Simulation summary

HSE06@PBE gives Ga2AlNP2 [No. 44] a theoretical smallest direct gap of 1.094 eV.
DFT-PBE predicts that Cu2CoSnS4 [No. 5] has a total magnetic moment per atom of 0.00 μB per atom.
DFT (LDA) predicts that LiSbTe2 [Pmma] has a volume of 27.2 Å3/atom.
DFT-PBE predicts that ordered Sr0.5Ca0.5F2 [No. 123] has a lowest zone-center optical phonon frequency (negative if imaginary) of 132.0 cm^-1, a direction-averaged optical dielectric constant of 2.238, an isotropically averaged refractive index n(λ → ∞) of 1.496 and a birefringence (n_e − n_o) of 0.000.
LAK predicts that GaAl2 [No. 139] (remark: doubtful) has a DOS within ~0.2 eV of E_F of 0.325 states/eV per atom.
PET-OMat-S (machine-learned potential) predicts that Ca3Hg3As2P [No. 174] has a heat of formation of -0.60 eV atom⁻¹.
DFT-PBEsol predicts that PbSrHf2O6 [Fm-3m] has a volume of 14.0 Å3/atom.
DFT-r2SCAN predicts that ordered W0.25Mo0.75C [No. 25] (+0.8% biaxial strain parallel to (001)) has a cell parameter a of 2.847 Å, a lattice constant b of 5.881 Å, a c-axis length of 5.025 Å, a volumetric mass density of 10.26 g/cc, a ⟨d_NN⟩ of 2.201 Å and a d_min(C–first shell) of 2.195 Å.